According to r²SCAN, Bi substituting for In in ordered In0.5Al0.5P (P-4m2) has a QTAIM charge of the Bi atom with the defect in the +2 charge state of 0.80 e, a QTAIM charge of the Bi atom with the defect in the +1 charge state of 0.82 e and a QTAIM charge of the Bi atom with the defect in the 0 charge state of 0.84 e.

According to r²SCAN+rVV10, Bi substituting for Se in ordered GeSe0.75S0.25 (P-1) (ordered-alloy cell, site 2i, Ge coordination number 3, mean interatomic distance to these Ge atoms 2.57 Å) has a QTAIM charge of the Bi atom with the defect in the 0 charge state of 0.01 e and a QTAIM charge of the Bi atom with the defect in the -1 charge state of -0.11 e.

At the r²SCAN level, Bi substituting for B in Al7BN8 (Cm) (atomically ordered alloy) (remark: this charge state isn't settled) shows a QTAIM charge of the Bi atom with the defect in the -4 charge state of -0.71 e.

At the r²SCAN+rVV10 level, Bi substituting for S in ordered GeSe0.25S0.75 (P-1) (ordered-alloy cell, site 2i, Ge coordination number 3, mean interatomic distance to these Ge atoms 2.43 Å) (remark: this charge state isn't settled) shows a QTAIM charge of the Bi atom with the defect in the +1 charge state of 0.18 e.